Computed values

| Compound | Symmetry | System | Theory | Remark | Result |
|---|---|---|---|---|---|
| ZnSc2GeN4 | I-42m | - | HSE06 | - | lowest optical phonon at the zone centre (negative if imaginary) 167.8 cm⁻¹ |
| hexagonal close-packed Ni | - | - | MEAM (force field) | - | lowest optical phonon at the zone centre (negative if imaginary) 158.2 cm⁻¹ |
| Li5AsO5 | #12 | - | MACE-MPA-0 (machine-learned potential) | - | lowest optical phonon at the zone centre (negative if imaginary) -98.63 cm⁻¹ |
| SrLuAgSSe2 | #63 | - | SevenNet-0 (machine-learned potential) | - | lowest optical phonon at the zone centre (negative if imaginary) 42.85 cm⁻¹ |
| In6AlGaP8 | #38 | - | MACE-MPA-0 (machine-learned potential) | - | lowest optical phonon at the zone centre (negative if imaginary) 58.99 cm⁻¹ |
| TaCr2C | #65 | - | PBEsol | - | lowest optical phonon at the zone centre (negative if imaginary) 136.3 cm⁻¹ |
| C30H32N2O2 | #2 | external pressure of 3 GPa | r²SCAN+D3(BJ) | - | lowest optical phonon at the zone centre (negative if imaginary) 63.58 cm⁻¹ |
| Ca2BiSbO6 | #12 | - | PBEsol | - | lowest optical phonon at the zone centre (negative if imaginary) 30.92 cm⁻¹; mean electronic relative permittivity 5.044; long-wavelength refractive index (mean over directions) 2.246 |
| Cd4In2AsPN8 | Pm | - | PET-OMat-S (machine-learned potential) | - | lowest optical phonon at the zone centre (negative if imaginary) 69.32 cm⁻¹ |
| SrIn6Zn4 | #187 | - | MACE-MPA-0 (machine-learned potential) | - | lowest optical phonon at the zone centre (negative if imaginary) 30.03 cm⁻¹ |
| Ti2CoVSi2 | R3m | - | PBEsol | - | lowest optical phonon at the zone centre (negative if imaginary) 179.5 cm⁻¹ |
| TiCu3 | Fm-3m | - | EAM (force field) | - | lowest optical phonon at the zone centre (negative if imaginary) 172.6 cm⁻¹ |
| Ru2RhCo4Ni | #123 | - | r²SCAN | doubtful | lowest optical phonon at the zone centre (negative if imaginary) 124.5 cm⁻¹ |
| Mg2HgZnS4 | #160 | - | PET-OMat-S (machine-learned potential) | - | lowest optical phonon at the zone centre (negative if imaginary) 31.69 cm⁻¹ |
| Mn2B2Ga | #65 | - | PET-OMat-S (machine-learned potential) | - | lowest optical phonon at the zone centre (negative if imaginary) 150.7 cm⁻¹ |
| Zr5Ni4Al | P4/m | - | EAM (force field) | - | lowest optical phonon at the zone centre (negative if imaginary) 84.04 cm⁻¹ |
| Hf15Co | #65 | - | SevenNet-0 (machine-learned potential) | - | lowest optical phonon at the zone centre (negative if imaginary) -69.65 cm⁻¹ |
| MgZn3Te4 | #156 | - | PBEsol | - | lowest optical phonon at the zone centre (negative if imaginary) 32.05 cm⁻¹ |
| Mn3Ag2 | #139 | - | HSE06 | - | lowest optical phonon at the zone centre (negative if imaginary) 73.65 cm⁻¹ |
| Ta5Al3 | I4/mcm | - | PET-MAD-S 1.6 (machine-learned potential) | - | lowest optical phonon at the zone centre (negative if imaginary) 34.98 cm⁻¹ |
| wurtzite ZnTe | P63mc | - | LDA | - | lowest optical phonon at the zone centre (negative if imaginary) 33.40 cm⁻¹ |
| LaIr3Ni2 | #191 | - | MACE-MPA-0 (machine-learned potential) | - | lowest optical phonon at the zone centre (negative if imaginary) 70.84 cm⁻¹ |
| PbCrF6 | #225 | - | PBEsol | - | lowest optical phonon at the zone centre (negative if imaginary) -35.79 cm⁻¹ |
| Ti3FeTe6 | #148 | - | PET-OMat-S (machine-learned potential) | - | lowest optical phonon at the zone centre (negative if imaginary) 68.10 cm⁻¹ |